Formula & Space group & Case & Method & Remark & Result \\
\hline
low-density a-InGaZnO$_4$ (ρ = 5.24 g/cm³) & - & O atom (bonded to 2 Ga and 1 Zn; to 1 In and 2 Ga without the defect; 2.89 Å from the defect) at interstitial H (charge -1; as a hydroxyl; nearest metals Zn at 2.5 Å, In at 2.5 Å, In at 2.6 Å, Zn at 2.6 Å and In at 3.6 Å) & r2SCAN & not checked against measurements; a learned potential made the glass; metals trap two of the electrons, and in HSE06 such forms are almost never as stable as charge +1; includes a lasting rearrangement of the glass; without the cell's charged background, about 0.2 eV higher per unit of positive charge; with the core hole its sign may differ & initial-state ΔBE(O 1s) vs. the O mean in the defect-free film 0.34 eV; initial-state O 1s core-level shift (CLS) from the same atom's binding energy in the pristine structure -0.17 eV \\
rearranged form of amorphous SiO2 with F & - & one impact of a neutral 25 eV H atom, incident along the normal, aimed at a point 0.1 Å from the highest Si atom, on a line that passes 0.89 Å from F 0.8 Å above the top and 0.10 Å from Si 0.4 Å below the top, slab at 0 K, depths below the host's highest atom, negative above it & r²SCAN molecular dynamics & one trajectory, not a mean; a learned potential made the glass & kinetic energy of the target slab 52.6 fs into the simulation 0.64 eV \\
elementary step SiCl$_2$I$_2$* → SiClI$_2$* + Cl* on Si-terminated MoSi$_2$(10$\bar{1}$1) (hexagonal phase) & - & - & harmonic transition-state theory on RPBE//rev-vdW-DF2 & an earlier saddle may be higher & common logarithm of the reaction probability per molecule striking the surface from the gas at 300 °C -14.2 \\
4H-silicon carbide & P6$_3$mc, no. 186 & Pt$_\text{i}$ defect, in the lowest form on its migration path & HSE06 & not checked against measurements & minimum principal component of the elastic dipole tensor for q = 0 (positive = expansive) 20.3 eV; intermediate eigenvalue of the elastic dipole tensor in charge state 0 (positive for lattice expansion) 29.4 eV; highest principal component of the elastic dipole tensor, P$_{max}$ (charge state 0, positive for expansion of the host) 44.4 eV \\
CH$_3$CHCHC(ads) on Mo(110) & - & - & RPBE//rev-vdW-DF2 & the same calculation in rev-vdW-DF2 missed its lab check & formation energy with CH$_4$(g) and H$_2$(g) as reference states 3.90 eV \\
NH$_3$* + O* → NH$_2$* + OH* on the N-terminated ε-TaN(10$\bar{1}$1) surface & - & - & RPBE//rev-vdW-DF2 & - & barrier height from the separately adsorbed reactants 1.00 eV \\
Al2Lu & Fd-3m & interstitial Al & r2SCAN & not checked against measurements & migration volume ΔV$_m$ 1.4 Å³; Vineyard attempt frequency 1.5 THz; magnitude of the imaginary frequency at the saddle point 1.2 THz \\
clean (100) surface of silicon with p(2×2) ordering of buckled dimers & - & surface Si atom (bonded to 3 Si, and to Cl of the adsorbate; 0.6 Å below the adsorbate-free surface's top heavy atom; one of 2 alike) beside intact adsorbed HfCl4, coverage 0.85 per nm² & r²SCAN ΔSCF on r²SCAN+rVV10 geometries & its lab check passed, but had no case like this; at best metastable, as a reacted form is lower & Si 2p3/2 BE (vs. E$_{vac}$ of the adsorbate-free surface, one-point calibration to experiment) 105.03 eV; Si 2p3/2 binding energy shift relative to the substrate peak 0.78 eV; initial-state contribution to the substrate-referenced silicon 2p3/2 binding-energy shift 0.71 eV; final-state term of ΔE$_B$(Si 2p3/2) relative to the substrate peak 0.07 eV \\
bare C54-TiSi2(001) & - & tricarbonyl(1,3-cyclohexadiene)ruthenium adsorbed, 1.57 nm² cell & transition-state theory on rev-vdW-DF2//r²SCAN+rVV10 & not checked against measurements; includes a rearrangement of the surface; the adsorbed molecule has a nearly broken bond; the slab has a lower form & Arrhenius activation energy for molecular desorption (250 °C) 2.97 eV; 150 °C rate constant for desorption as the intact molecule, as log10(k/s⁻¹) -13.8; 250 °C rate constant for desorption as the intact molecule, as log10(k/s⁻¹) -7.0; 350 °C rate constant for desorption as the intact molecule, as log10(k/s⁻¹) -2.4; 450 °C rate constant for desorption as the intact molecule, as log10(k/s⁻¹) 0.8 \\
amorphous phase of In-Ga-Zn-O with 2:2:1 cation stoichiometry & - & O atom (bonded to 2 Ga and 2 Zn; 3.06 Å from the defect) at interstitial H (charge -1; as a hydroxyl; nearest metals Zn at 2.3 Å, Zn at 2.4 Å, Ga at 2.7 Å, Zn at 2.7 Å and Ga at 2.7 Å) & r2SCAN & not checked against measurements; a learned potential made the glass; the structure isn't a minimum in HSE06; metals trap two of the electrons, and in HSE06 such forms are almost never as stable as charge +1; without the cell's charged background, about 0.2 eV higher per unit of positive charge; with the core hole its sign may differ & initial-state ΔBE(O 1s) vs. the O mean in the defect-free film 0.16 eV; initial-state O 1s core-level shift (CLS) from the same atom's binding energy in the pristine structure 0.01 eV \\
cyclo[CH(CH3)CH2CH2CH2CH2] adsorbed on Si-terminated ZrSi2(021) (axes c < a < b) & - & - & detailed balance with unit sticking on r²SCAN+rVV10//rev-vdW-DF2 & the same calculation in rev-vdW-DF2 missed its lab check on binding energies & log10 of the rate constant for desorption in s⁻¹ at 200 °C 11.7; log10 of the rate constant for desorption in s⁻¹ at 300 °C 12.4; log10 of the rate constant for desorption in s⁻¹ at 400 °C 13.0 \\
fluorinated anatase TiO$_2$(101), with 10.3 F per nm² & - & reaction Ti(CH3)3* + F* + CH4(g) → Ti(CH3)4* + HF(g) at a top Ti atom (originally bonded to 4 O and 2 F), 1.16 nm² cell & r²SCAN+rVV10 & not checked against measurements; a state may be metastable & reaction energy of the ligand's uptake 2.58 eV \\
interstitially incorporated Ru in amorphous Al$_2$SiO$_5$ & - & charge +1, mean over cells & HSE06 on r²SCAN geometries & not checked against measurements; a learned potential made the glass & E$_m$ (10 Å, from lowest-energy site) 1.90 eV \\
bare ruthenium(0001) & - & reaction HfCp(NMe2)3 → C11H22HfN3* + H* (by C-H scission; HfCp(NMe2)3 = (cyclopentadienyl)tris(dimethylamido)hafnium) at a full inhibitor layer of bis(dimethylamino)dimethylsilane (bound by SiMe2(NMe2)2 → SiC6H17N2* + ½ H2; 1.9 per nm²), less one molecule per cell,, 1.57 nm² cell, gas at 10 Pa & transition-state theory on r²SCAN+rVV10 & not checked against measurements; with estimated vibrations & Arrhenius activation energy referenced to the adsorbed state at 250 °C 0.55 eV; log10 of the prefactor of the reaction from the adsorbed state in s⁻¹ at 250 °C 13.1; base-10 logarithm of the unimolecular rate constant from the adsorbed state in s⁻¹ at 250 °C 7.8; common logarithm of the rate coefficient for the reverse process (per second) at 250 °C 4.4; log10 of the reactive sticking coefficient at 250 °C 0.0 \\
the reaction Ti(NH2)I* → Ti(NH2)* + I* on N/Ti-terminated TiN(100) & - & - & harmonic transition-state theory on RPBE//rev-vdW-DF2 & - & 200 °C forward rate constant, log10(k/s⁻¹) -1.1; 300 °C forward rate constant, log10(k/s⁻¹) 1.3; 400 °C forward rate constant, log10(k/s⁻¹) 3.0; common logarithm of the rate constant of the back reaction in s⁻¹ per site, at 300 °C and unit coverages 12.6 \\
B/P co-doped amorphous silica (3 B and 2 P per 14 Si, Si$_{28}$B$_6$P$_4$O$_{75}$ supercell) & - & reaction Si-O + NH3 → Si-NH2 + H-O of one molecule with one Si-O bond, at one 1.66 Å bond picked for a low transition state, with the attacked Si bonded to 4 O, and the leaving O to 1 P and 1 Si at an angle of 123° to the bond, with the molecule beside it, before it reacts & r²SCAN+rVV10 & the glass is a bond-switching model; other bonds change too & r(Si_attacked–O_leaving) 1.90 Å; r(Si_attacked–N_molecule) 1.90 Å; interatomic distance between the reacting molecule's N and the migrating H 1.03 Å; separation between the departing oxygen and the hydrogen being transferred 2.44 Å \\
gaseous IrS2 & - & name: iridium disulfide & PBE0-D3(BJ)//ωB97X-D3(BJ) & not checked against measurements & vertical ionization potential 9.01 eV; adiabatic electron affinity (AEA) 2.99 eV; E(neutral) − E(anion) at the anion's equilibrium geometry 3.11 eV \\
beta-Si3N4 & P63/m & Sn migration by the interstitial mechanism, path: the lowest for long-range travel along one line, charge 0 & PBEsol & not checked against measurements & diffusion barrier 0.08 eV; volume of migration, defined as +∂E$_m$/∂p -0.5 Å³; ∂E$_m$/∂ε$_{biax}$ in the (001) plane, tensile strain positive -10 meV/%; strain sensitivity of the diffusion (migration) barrier, ∂E$_m$/∂ε, uniaxial stress along [100], tension positive -3 meV/% \\
monoclinic hafnia & P2$_1$/c, no. 14 & Er$_\text{Hf}$ defect & r2SCAN & - & shortest Er–O bond length, q = 0 2.14 Å; Er displacement from the ideal lattice site, charge state 0 0.11 Å \\
Ca-doped polar orthorhombic Hf$_{0.25}$Zr$_{0.75}$O$_2$ (Pca2₁) with Ca on 3.12% of cation sites and charge-compensating vacancies on 1.56% of O sites & - & stress-free, one quasi-random Zr24Hf7CaO63 cell, single domain, axis 1 the long one and 3 along the polarization as counted from fluorite & LDA & not checked against measurements & stiffness tensor element c$_{11}$ 391 GPa; stiffness tensor element c$_{22}$ 385 GPa; stiffness tensor element c$_{33}$ 376 GPa; stiffness tensor element c$_{23}$ 133 GPa; stiffness tensor element c$_{13}$ 132 GPa; stiffness tensor element c$_{12}$ 164 GPa \\
amorphous phase of In-Ga-Zn-O with 10:1:1 cation stoichiometry & - & Ga atom (bonded to 4 O; 3.11 Å from the defect) at an O vacancy holding one H (charge +1; as H on metal; the missing O was bonded to 4 In; nearest metals In at 2.0 Å, In at 2.3 Å, In at 2.6 Å, In at 2.7 Å and Ga at 3.4 Å) & HSE06 on r²SCAN geometries & such values missed their lab check; a learned potential made the glass; the sign means little, as η is near 1 & ⁷¹Ga C_Q -10.5 MHz \\
AlMe2Cl adsorbed on GaAs(100)-(2×2), ending in As-S pairs & - & coverage 0.78 per nm², intact & r²SCAN+rVV10 & - & adsorption-induced deformation energy of the surface 0.09 eV; E(adsorbate in adsorbed geometry) − E(relaxed free adsorbate) 0.34 eV; interaction energy of adsorbate and substrate frozen in their adsorbed geometries -1.68 eV; nonlocal dispersion contribution to the adsorption energy -0.37 eV \\
one Y atom on defect-free freestanding single-layer 1T-PtSe$_2$ & - & at the transition state for passing through & r²SCAN+rVV10 & - & vertical distance from the sheet midplane 0.00 Å; Y Bader charge 1.88 e; minimum Y–Pt distance 2.68 Å; minimum Y–Se distance 2.77 Å; structural deformation energy of the sheet 6.43 eV \\
gas-phase reaction BMe2F → BMeF + Me & - & - & CCSD(T)//PBE0-D3(BJ) & not checked against measurements & bond-breaking enthalpy at 298 K 438.8 kJ mol⁻¹ \\